| crystal | space group | system | functional | result |
|---|---|---|---|---|
| Ti3Co2Ir | P-3m1, trigonal | - | DFT-r2SCAN | shear modulus of elasticity 90.6 GPa; Young's modulus (Y) 234 GPa; Poisson coefficient 0.29; calculated density 9.00 g/cc; bulk modulus under hydrostatic loading 188 GPa; AU 0.04 |
| RbClO2 | Cmcm, orthorhombic | - | r²SCAN with spin–orbit coupling | spin splitting of the valence band 0.00 meV; linear-in-k valence-band spin-splitting parameter 0.00 eV Å; conduction-band spin splitting Δc 0.00 meV; SOC-induced spin-splitting parameter α (conduction band) 0.00 eV Å |
| V4Mo3Fe | P4/mmm | - | DFT-r2SCAN | maximum sphere-projected spin moment 2.47 μB |
| MgVRu2 | P4/mmm | 99Ru Mössbauer spectrum | DFT-r2SCAN | δ(Ru) relative to metallic Ru -0.11 mm/s; quadrupole coupling eQV_zz at the Ru site -0.14 mm/s; main component Vzz of the EFG tensor at Ru -1.80 ×10²¹ V/m²; Ru quadrupolar asymmetry parameter ηQ 0.00 |
| Fr2KGa3F12 | R-3m, rhombohedral | - | DFT-r2SCAN | conduction-band density-of-states effective mass 0.49 mₑ; conduction band effective density of states Nc at 300 K 8.5e+18 cm⁻³; energy difference between the first and second conduction bands 3.21 eV; mh* 22 mₑ; density of states effective mass of holes 23 mₑ; Nv at 300 K 2.8e+21 cm⁻³ |
| Pd2Pt3Au | C2/m, monoclinic | - | DFT-r2SCAN | average interband contribution to Im(ε) in the 800–2500 nm range 57 |
| VCrRuSi | F-43m | - | r²SCAN with spin–orbit coupling | V orbital moment for magnetization along the a axis -0.007 μB; Cr orbital moment for magnetization along the a axis 0.014 μB; Ru orbital moment for magnetization along the a axis 0.012 μB |
| Ti2TcRu | Fm-3m | - | DFT-r2SCAN | ε′(633 nm) 31; Im(ε) at 633 nm 31 |
| FeCoZn2 | P4mm | - | DFT-r2SCAN | B0 133 GPa |
| Cs2EuBr4 | I4/mmm, tetragonal | - | r²SCAN+rVV10 | magnetic moment per atom 1.0 μ_B/atom |
| PdPt3B2 | Pm | - | DFT-r2SCAN | unscreened plasma energy of the conduction electrons 5.60 eV; minimum Drude plasma frequency over polarization directions 4.59 eV; energy of the lowest plasmon mode 21.92 eV; solar absorptance of an opaque sample 47 %; T_lum (film thickness 10 nm) 26 %; width of the hyperbolic frequency range 0.00 eV |
| MoCoSi | P21/m, monoclinic | - | DFT-r2SCAN | density of states at the Fermi energy 0.56 per eV per atom |
| ScMg2Ge | P4/mmm, tetragonal | - | DFT-r2SCAN | density of states at the Fermi energy 0.34 per eV per atom |
| Tl2PrScTe4 | P2/m, monoclinic | - | r²SCAN+rVV10 shifted to the HSE06 gap | refractive index along the b axis at 589 nm 3.89; RI at 589 nm (8° from the c axis) 3.93; refractive index at 589 nm for light polarized almost perpendicular to the bc plane 4.03 |
| SrMg2Ga4Al | R-3m, rhombohedral | - | DFT-r2SCAN | ε′(633 nm) -16; Im(ε) at 633 nm 28 |
| La4AgZn3 | P4/mmm, tetragonal | - | DFT-r2SCAN | density of states at the Fermi energy 0.91 per eV per atom |
| CePt3B | P4mm, tetragonal | - | DFT-r2SCAN | cerium site moment 0.86 μB |
| K3U3GeS8 | R-3m, rhombohedral | - | r²SCAN+rVV10 | DOS at the Fermi level (SOC included) 0.28 per eV per atom |
| Ni(O2)2F2 | Pca21, orthorhombic | - | r²SCAN+rVV10 | B0 16 GPa |
| EuB2H6 | C2/m, monoclinic | - | DFT-r2SCAN | effective mass of electrons along the crystallographic b axis 0.43 mₑ; conduction-band effective mass at 16° from the c axis 0.56 mₑ; electron effective mass m* along a direction tilted 16° from the reciprocal axis a* 1.2 mₑ |
| C8H15ClN2O | P-1, triclinic | - | r²SCAN+rVV10 | calculated minimum direct band gap 4.39 eV |
| Ca5CdSe6 | C2/m, monoclinic | - | r²SCAN+rVV10 | minimum Cd–Se interatomic distance 2.89 Å; minimum Ca–Se interatomic distance 2.93 Å |
| MnFeSn4 | I4/mcm, tetragonal | - | r²SCAN with spin–orbit coupling | magnetocrystalline anisotropy K 0.40 MJ/m³; E_MAE 0.16 meV per magnetic atom |
| Zr3GeTe3 | I4132, cubic | - | r²SCAN+rVV10 | Fermi-level DOS projected onto Zr 4d orbitals (per eV per Zr atom) 0.74; Fermi-level DOS projected onto Ge 4s orbitals (per eV per Ge atom) 0.002; Fermi-level DOS projected onto Ge 4p orbitals (per eV per Ge atom) 0.027; Fermi-level DOS projected onto Te 5s orbitals (per eV per Te atom) 0.002; Fermi-level DOS projected onto Te 5p orbitals (per eV per Te atom) 0.13 |
| Eu3PbN | Pm-3m, cubic | - | r²SCAN+rVV10 | V/N 25 A^3/atom |
| Ga2(SeO3)3 | P63/m, hexagonal | - | DFT-r2SCAN | me* (∥ ab) 0.72 mₑ; electron mass parallel to the c-axis 0.50 mₑ |
| Yb2Ge | Pnma, orthorhombic | - | DFT-r2SCAN | electron occupation of the 5d subshell per ytterbium atom 1.6; band center ε_5d − EF of occupied Yb states -2.93 eV; electron occupation of the 4f subshell per ytterbium atom 13.8; band center ε_4f − EF of occupied Yb states -0.29 eV; electron occupation of the 4s subshell per germanium atom 1.2; band center ε_4s − EF of occupied Ge states -8.44 eV |
| AgTeS | P1 | - | r²SCAN with spin–orbit coupling | r2SCAN band gap with spin-orbit coupling 0.37 eV |
| Ca2Ag5Zn2Al | P4/mbm, tetragonal | - | DFT-r2SCAN | resistivity–mean free path product along the worst axis 21.6 ×10⁻¹⁶ Ω m² |
| Sr2Pd4Ga3Al | P-4m2, tetragonal | - | DFT-r2SCAN | electron occupation of the 4d subshell per palladium atom 9.4; band center ε_4d − EF of occupied Pd states -3.44 eV; electron occupation of the 4s subshell per gallium atom 1.3; band center ε_4s − EF of occupied Ga states -6.52 eV; electron occupation of the 4p subshell per gallium atom 2.3; band center ε_4p − EF of occupied Ga states -2.70 eV |
| Ag5Au | P4/mmm, tetragonal | - | DFT-r2SCAN | formation energy from the elements 0.0 eV per atom |
| AuGeTe2 | Pmm2, orthorhombic | - | r²SCAN+rVV10 | minimum Ge–Te interatomic distance 2.80 Å; minimum Au–Te interatomic distance 2.89 Å |